First-principles data

Task: estimate the RPBE result for Hf2Ti4SiGeO16 in I222 (remark: doubtful: it includes the strain energy of another functional's geometry).
Answer: energy of mixing from HfTi2GeO8 and HfTi2SiO8 in the C222 structure -0.438 meV/atom